Simulation summary

Crystal	Space group	Case	Theory	Remark	Result
TiAlN2	I41/amd	Be on Al's site, an ordered alloy	r2SCAN	-	Be Bader charge 1.75 e; atomic magnetic moment of beryllium 0 Bohr magnetons; defect relaxation volume -1.8 Å³; shortest Be-N interatomic distance 1.81 Å
w-AlN	-	boron atom occupying an aluminum lattice site next to a beryllium atom occupying an aluminum lattice site, charge -1, atom: Be with 4 N at 1.79 to 1.98 Å, part of the defect	r2SCAN	-	Be Bader charge q (ground state) 1.70 e
Cu	Fm-3m	(100) cleavage through a layer of substitutional Be on Cu sites, 1 Be per 4 primitive in-plane unit cells (planar density 3.92 × 10¹⁴ cm⁻²), electrically neutral cell, cleaved between layers initially 1.79 Å apart, Be on the relaxed fracture surface	r2SCAN	-	Be Bader charge 1.19 e; shortest Be-Cu interatomic distance 2.308 Å; signed perpendicular distance Δz of Be above the outermost atom of the host -0.25 Å
hexagonal GaN	-	beryllium atom occupying a gallium lattice site next to a vacant nitrogen site, charge +2, atom: Be with 3 N at 1.69 to 1.70 Å, part of the defect	r2SCAN	-	Be Bader charge q (ground state) 1.69 e
TiB2	P6/mmm	beryllium atom occupying a titanium lattice site	r2SCAN	-	Be Bader charge 1.69 e; atomic magnetic moment of beryllium 0 Bohr magnetons; defect relaxation volume -1.8 Å³; shortest Be-B interatomic distance 2.06 Å; shortest Be-Ti interatomic distance 2.62 Å
HfN	Fm-3m	Be migration by the vacancy mechanism, on Hf's site, paired with a vacancy of Hf	r2SCAN	-	Bader charge of Be in the lowest-energy configuration 1.67 e; local magnetic moment on Be in the most stable configuration 0 Bohr magnetons; ground-state relaxation volume -4.5 Å³; shortest Be–N interatomic distance in the most stable configuration 1.59 Å
wurtzite BeO	P63mc	oxygen divacancy, charge -2, atom: Be with 2 O at 1.76 Å and 4 Be at 2.10 to 2.26 Å, 1.2 Å from the defect	r2SCAN	leaves out electrons in basins with no nucleus	Be Bader charge q (ground state) 1.39 e; change in Be Bader charge relative to the perfect crystal -0.33 e